Q: What does SevenNet-0 (machine-learned potential) give for AgAl (P-6m2, no. 187) (+0.8% uniaxial strain parallel to [0001]) (remark: without LO-TO splitting)?
A: The highest Γ-point phonon frequency is 240 1/cm.